Computed values

We ran PBEsol on Li₂NiSiO₄ in Fmm2, no. 42 and found that its magnetic moment is 0.00 μB/atom.

When GaS in P63mc is calculated with MS2, the theoretical band gap is 1.75 eV. As measured, GaS (phase not stated) has a band gap of 2.5 eV (indirect, bulk).

When TiTaRu2 in P4/mmm (-1% biaxial strain in the (001) plane) is calculated with PBEsol (remark: doubtful: the average over energy may be far from the value at the Fermi level itself, and can even change the other way), the average DOS within approximately ±0.2 eV of the Fermi level is 0.762 states/eV per atom.

When In₂GaAlO₆ in P6̄m2, no. 187 (-2.25% (0001) biaxial strain) is calculated with PBE+D3, the theoretical lowest direct band-gap energy E_dir is 2.369 eV.

When NiMo₂ in Fm3̄m, no. 225 is calculated with PBEsol, the ΔH_f is 0.71 eV atom⁻¹.

We ran r2SCAN on PtIn₂ in Fm3̄m, no. 225 (+2% (001) biaxial strain) (remark: without LO-TO splitting) and found that its highest optical phonon frequency at Γ is 144 1/cm.

When Sn₂Zn₂Se₃Te in Pmmm, no. 47 is calculated with LDA, the average DOS within approximately ±0.2 eV of the Fermi level is 0.241 states/eV per atom.

When SrCu₂B₂O₆ in I4/mcm, no. 140 is calculated with WC (remark: not the ground state), the maximum spin magnetic moment on a single atom is 0.011 Bohr magnetons.